Computed values

Formula & Symmetry & Theory & Result \\
\hline
C$_{18}$H$_{14}$N$_{4}$OS & #4 & r2SCAN+SOC & spin-orbit-induced spin splitting in the valence band 0.00 meV; CB spin splitting 0.00 meV \\
AgSn$_{2}$TeS$_{3}$ & #166 & r2SCAN+SOC & spin-orbit-induced spin splitting in the valence band 0.00 meV; valence-band spin-splitting constant 0.00 eV Å; CB spin splitting 0.00 meV; CB spin-splitting coefficient α 0.00 eV Å \\
MgAs$_{2}$Se$_{4}$ & #12 & r2SCAN+SOC & spin-orbit-induced spin splitting in the valence band 0.00 meV; valence-band spin-splitting constant 0.00 eV Å; CB spin splitting 0.00 meV; CB spin-splitting coefficient α 0.00 eV Å \\
CuAl2Se3I & Cm & r2SCAN+SOC & spin-orbit-induced spin splitting in the valence band 0.00 meV; valence-band spin-splitting constant 0.09 eV Å; CB spin splitting 0.00 meV; CB spin-splitting coefficient α 0.06 eV Å \\
CsGaZrBr$_{6}$ & #163 & r2SCAN+SOC & spin-orbit-induced spin splitting in the valence band 0.00 meV; valence-band spin-splitting constant 0.00 eV Å; CB spin splitting 0.00 meV; CB spin-splitting coefficient α 0.00 eV Å \\
C$_{18}$H$_{12}$ClN$_{5}$ & #2 & r2SCAN+SOC & spin-orbit-induced spin splitting in the valence band 0.00 meV; valence-band spin-splitting constant 0.00 eV Å; CB spin splitting 0.00 meV; CB spin-splitting coefficient α 0.00 eV Å \\
LiTlY$_{2}$S$_{4}$ & #63 & r2SCAN+SOC & spin-orbit-induced spin splitting in the valence band 0.00 meV; valence-band spin-splitting constant 0.00 eV Å; CB spin splitting 0.00 meV; CB spin-splitting coefficient α 0.00 eV Å \\
Mg$_{2}$Ni$_{3}$O$_{8}$ & #186 & r2SCAN+SOC & spin-orbit-induced spin splitting in the valence band 0.00 meV; CB spin splitting 0.00 meV \\
NH$_{4}$SbO$_{2}$ & #14 & r2SCAN+SOC & spin-orbit-induced spin splitting in the valence band 0.00 meV; valence-band spin-splitting constant 0.00 eV Å; CB spin splitting 0.00 meV; CB spin-splitting coefficient α 0.00 eV Å \\
C$_{18}$H$_{30}$N$_{12}$NiO$_{8}$S$_{6}$ & #2 & r2SCAN+SOC & spin-orbit-induced spin splitting in the valence band 0.00 meV; valence-band spin-splitting constant 0.00 eV Å; CB spin splitting 0.00 meV; CB spin-splitting coefficient α 0.00 eV Å \\
C$_{7}$H$_{13}$Cl$_{2}$N$_{3}$OPt & #2 & r2SCAN+SOC & spin-orbit-induced spin splitting in the valence band 0.00 meV; valence-band spin-splitting constant 0.00 eV Å; CB spin splitting 0.00 meV; CB spin-splitting coefficient α 0.00 eV Å \\
MgSb2O6 & P42/mnm & r2SCAN+SOC & spin-orbit-induced spin splitting in the valence band 0.00 meV; valence-band spin-splitting constant 0.00 eV Å; CB spin splitting 0.00 meV; CB spin-splitting coefficient α 0.00 eV Å \\
Ba$_{3}$SrSi$_{8}$O$_{8}$N$_{8}$ & #1 & r2SCAN+SOC & spin-orbit-induced spin splitting in the valence band 0.00 meV; CB spin splitting 0.00 meV \\
Sr$_{4}$BiO(PO$_{4}$)$_{3}$ & #11 & r2SCAN+SOC & spin-orbit-induced spin splitting in the valence band 0.00 meV; valence-band spin-splitting constant 0.00 eV Å; CB spin splitting 0.00 meV; CB spin-splitting coefficient α 0.00 eV Å \\
C10H8CdClN3O2 & P-1 & r2SCAN+SOC & spin-orbit-induced spin splitting in the valence band 0.00 meV; valence-band spin-splitting constant 0.00 eV Å; CB spin splitting 0.00 meV; CB spin-splitting coefficient α 0.00 eV Å \\
C$_{4}$H$_{7}$BrINS$_{2}$ & #9 & r2SCAN+SOC & spin-orbit-induced spin splitting in the valence band 12 meV; valence-band spin-splitting constant 0.11 eV Å; CB spin splitting 9 meV; CB spin-splitting coefficient α 0.07 eV Å \\
Cu$_{2}$InGaO$_{4}$ & #164 & r2SCAN+SOC & spin-orbit-induced spin splitting in the valence band 0.00 meV; valence-band spin-splitting constant 0.00 eV Å; CB spin splitting 0.00 meV; CB spin-splitting coefficient α 0.00 eV Å \\
ScPSe$_{2}$S$_{2}$ & #2 & r2SCAN+SOC & spin-orbit-induced spin splitting in the valence band 0.00 meV; valence-band spin-splitting constant 0.00 eV Å; CB spin splitting 0.00 meV; CB spin-splitting coefficient α 0.00 eV Å \\
YInTeO$_{6}$ & #149 & r2SCAN+SOC & spin-orbit-induced spin splitting in the valence band 9 meV; CB spin splitting 0.00 meV \\
La$_{4}$N$_{2}$S$_{3}$ & #15 & r2SCAN+SOC & spin-orbit-induced spin splitting in the valence band 0.00 meV; valence-band spin-splitting constant 0.00 eV Å; CB spin splitting 0.00 meV; CB spin-splitting coefficient α 0.00 eV Å \\
C$_{10}$H$_{22}$PPt & #2 & r2SCAN+SOC & spin-orbit-induced spin splitting in the valence band 0.00 meV; valence-band spin-splitting constant 0.00 eV Å; CB spin splitting 0.00 meV; CB spin-splitting coefficient α 0.00 eV Å \\
KB$_{4}$O$_{6}$F & #9 & r2SCAN+SOC & spin-orbit-induced spin splitting in the valence band 2 meV; CB spin splitting 0.00 meV \\
stannic sulfate & #14 & r2SCAN+SOC & spin-orbit-induced spin splitting in the valence band 0.00 meV; valence-band spin-splitting constant 0.00 eV Å; CB spin splitting 0.00 meV; CB spin-splitting coefficient α 0.00 eV Å \\
SrIn2SnO6 & R-3 & r2SCAN+SOC & spin-orbit-induced spin splitting in the valence band 0.00 meV; valence-band spin-splitting constant 0.00 eV Å; CB spin splitting 0.00 meV; CB spin-splitting coefficient α 0.00 eV Å \\
zinc aluminum sulfide & #111 & r2SCAN+SOC & spin-orbit-induced spin splitting in the valence band 0.00 meV; CB spin splitting 2 meV \\
KYHgS$_{3}$ & #63 & r2SCAN+SOC & spin-orbit-induced spin splitting in the valence band 0.00 meV; valence-band spin-splitting constant 0.00 eV Å; CB spin splitting 0.00 meV; CB spin-splitting coefficient α 0.00 eV Å \\